Calculations on a (110) slab of zinc-blende gallium mononitride (11.3 Å slab) with WC (remark: doubtful: it includes the strain energy of another functional's geometry) yield an E_surf of 2.01 J/m². Calculations on a (110) slab of RuNiAl2 (P4/mmm) (4.2 Å slab) with PBEsol yield a near-Fermi-level density of states (DOS, window half-width ≈ 0.2 eV) of 0.854 states/eV per atom. Calculations on the Se_Sb defect in GaAlSb2 (P-4m2) (1 out of 16) with RPBE yield a calculated largest Eg near the Fermi energy of 0.515 eV and a calculated highest occupied to lowest unoccupied eigenvalue gap of 0.000 eV. Calculations on a nanosheet of HfSSe (P3m1) (5 monolayers) with PET-OMat-S+D3(BJ) (machine-learned potential) yield an energy of cleavage of 0.43 J/m². With rSCAN, we obtain for a (11-20) slab of TiNbC2 (R-3m) (6.2 Å slab) (remark: doubtful: it includes the strain energy of another functional's geometry) an E_surf of 3.61 J/m². With PBEsol, we obtain for CSi3 (P3m1) a length of lattice vector a of 3.369 angstrom, a c of 5.913 angstrom, a density of 2.750 g/cm³, a mean nearest-neighbour distance of 2.022 angstrom and an average distance d_avg from C to the 4 nearest atoms of 1.992 angstrom. Calculations on a nanosheet of Ti2Te2P (R-3m) (1 monolayer) with rev-vdW-DF2 yield a workfunction of 5.12 eV. With LDA, we obtain for the (100) surface of Si2CN4 (Aea2) (11.0 Å film) an ionization energy of 6.87 eV.